Calculated properties

the gas-phase ligand-exchange reaction MoO₂I₂ + Al(CH₃)₃ → MoO₂(CH₃)I + Al(CH₃)₂I was studied in PBE0-D3(BJ)//ωB97X-D3(BJ) (remark: not checked against measurements; the saddle lies below the separated products), where its Δ‡H at 298 K (singlet PES, referenced to separated reactants) equals -40.9 kJ mol⁻¹.
Y-site La in rhombohedral yttrium oxyfluoride [R3̄m, #166] was studied in HSE (remark: this charge state isn't settled), where its nearest-neighbor La-O distance (charge state -2) equals 2.36 Å and its La off-site displacement, q = -2 equals 0.11 Å.
An O atom (bonded to 2 Ga and 2 Zn; 3.09 Å from the defect) at an O vacancy holding one H (charge +1; as H on metal; the missing O was bonded to 2 In and 1 Ga; nearest metals In at 2.0 Å, In at 2.4 Å, Ga at 2.4 Å, Ga at 3.2 Å and Zn at 3.5 Å) in amorphous In-Ga-Zn oxide (In:Ga:Zn = 3:1:2) was studied in r²SCAN (remark: not checked against measurements; a learned potential made the glass; without the cell's charged background, about 0.2 eV higher per unit of positive charge; with the core hole its sign may differ), where its ΔEB(O 1s, initial state) with respect to the pristine-film O average equals 0.43 eV and its defect-induced initial-state shift in the O 1s binding energy of the same atom equals 0.01 eV.
A free-standing (100) nanofilm (thickness 0.72 nm) of nickel monoaluminide [Pm3̄m, #221] (5 atomic layers, both faces Al-terminated, with 6.1 Cl atoms/nm² adsorbed in an ordered layer on the top face, 300 K, current along [010]) was studied in RPBE on rescaled r2SCAN geometries (remark: not checked against measurements), where its ballistic Landauer conductance per width equals 7.54 G₀/nm, its area-normalized ballistic conductance equals 0.802 ×10¹⁵ S/m², its Sharvin conductance per unit area relative to the bulk value equals 0.831 and its σ/σ_bulk in the constant relaxation time approximation with τ = τ_bulk equals 0.837.
The reaction O-H* + Hf(NEtMe)4 → O-Hf(NEtMe)3* + HNEtMe (first ligand exchange) on hydroxylated monoclinic ZrO2(001), with 7.5 bridging OH per nm² (1.07 nm² cell) was studied in HSE06-D3(BJ)//r2SCAN+rVV10, where its calculated thin-slab band gap including surface states before the reaction equals 5.52 eV, its slab HOMO energy vs. vacuum before reaction equals -7.86 eV, its slab ε_LUMO referenced to the vacuum level (before reaction) equals -2.34 eV, its calculated band gap of the thin slab after the reaction step (surface states included, any gas-phase product removed) equals 3.90 eV, its vacuum-aligned highest occupied eigenvalue of the slab in the final state without any gas-phase product equals -5.48 eV and its slab LUMO energy relative to vacuum after the reaction step (any gaseous product removed) equals -1.57 eV.
Within r2SCAN ΔSCF, a Zn atom (with a share of the trapped electrons; neighbours O at 1.93, 1.98 and 2.01 Å; nearest metal In at 2.77 Å; 2.1 Å from the defect) at an O vacancy (charge 0; the missing O was bonded to 3 In and 1 Zn; nearest metals In at 1.2 Å, Zn at 2.1 Å, In at 2.3 Å, In at 3.1 Å and In at 3.2 Å) in amorphous indium zinc oxide with an atomic In:Zn ratio of 1:2 (remark: not checked against measurements; a learned potential made the glass; the structure isn't a minimum in HSE06) is found to have a ΔEB(Zn 2p) with respect to the pristine-film Zn average of -0.11 eV.
Within r²SCAN, Si-site Zn in alpha-quartz silica (net spin 1 μB at charge -1 and 0 μB at charge -2) (remark: this method missed its lab check) is found to have a (-/2-) defect level above the top of the valence band of 2.82 eV and a (-/2-) defect level below the bottom of the conduction band of 3.79 eV.
Within RPBE//rev-vdW-DF2, bond scission in SiHBr₃* yielding SiBr₃* + H* on Si-terminated TiSi(210) (axes chosen so that b < c < a) (remark: not checked against measurements) is found to have a ΔrE for separately adsorbed species of -0.38 eV.
F atom loss from gaseous RhF₂(OH) to form RhF(OH) was studied in ωB97M-V//ωB97X-D3(BJ) (remark: not checked against measurements), where its bond dissociation energy (BDE) at 0 K equals 2.84 eV.
Within r²SCAN, an O atom (bonded to 2 In and 1 Ga; 2.76 Å from the defect) at interstitial H (charge -1; as H on metal; nearest metals Zn at 1.7 Å, Ga at 1.9 Å, In at 3.0 Å, In at 3.3 Å and Zn at 3.4 Å) in amorphous InGaZnO4 (remark: such values missed their lab check; a learned potential made the glass; usually not the lowest form at this charge) is found to have a C_Q(¹⁷O) of 5.14 MHz and a ηQ of 0.17.
Within ωB97M-V/SMD//B3LYP-D4 with 12 explicit outer waters, [WO(HO₂)(O₂)₂(H₂O)]⁻ dissolved in water (pentagonal bipyramidal, singlet, ligand bound by 5 O, protonated at O; ligand, in any protonation state: peroxide) is found to have a net intrinsic atomic orbital charge of the outer-sphere water molecules of -0.14 e.
Within rev-vdW-DF2, loss of one Cl atom from adsorbed AlCl₂ to the surface, forming AlCl* and Cl*, on Al-terminated Al₃Ta(110) (remark: this method puts whole depositions too far uphill) is found to have a ΔrE for separately adsorbed species of 0.51 eV.